| Crystal | Symmetry | Case | Method | Remark | E_surf [J m-2] |
|---|---|---|---|---|---|
| In2B2As3Sb | Cm | (010) surface, 9.3 Å film | MACE-MPA-0 (machine-learned potential) | - | 0.27 |
| Fe2Si | P-62m, no. 189 | (10-10) face, 22.2 Å slab | HSE06 hybrid DFT | doubtful: it includes the strain energy of another functional's geometry | 1.83 |
| TiAlN2 | R-3m, no. 166 | (11-20) face, 5.8 Å slab | MEAM (force field) | - | 2.58 |
| CaNi3Sb2 | C2/m, no. 12 | (100) face, 7.1 Å slab | r2SCAN meta-GGA | - | 1.11 |
| TiV2Ir | Ama2 | (110) surface, 9.8 Å film | MS0 | doubtful: it includes the strain energy of another functional's geometry | 3.12 |
| Fr2HgF2Cl2 | I4/mmm, no. 139 | (100) face, 5.0 Å slab | HSE06 hybrid DFT | - | 0.13 |
| ordered Sr0.5Ca0.5Ag | P4/mmm, no. 123 | (110) face, 5.3 Å slab | r2SCAN+D3(BJ)-ATM | - | 0.67 |
| Li2S | P63/mmc, no. 194 | (11-20) face, 3.9 Å slab | LAK | doubtful: it includes the strain energy of another functional's geometry | 0.47 |